First-principles data

r2SCAN+rVV10 predicts that AgV4Te8 in F-43m has a nearest-neighbour bond length d(V–Te) of 2.67 Å and a nearest-neighbour bond length d(Ag–Te) of 2.68 Å.
DFT (r2SCAN) gives Ca<sub>3</sub>Ag<sub>2</sub>Au<sub>9</sub> in Immm, #71 a 4d-projected electron count per Ag site in the occupied bands of 9.9, an occupied Ag 4d band centre relative to E<sub>F</sub> of -4.73 eV, a 5d-projected electron count per Au site in the occupied bands of 9.8 and an occupied Au 5d band centre relative to E<sub>F</sub> of -4.34 eV.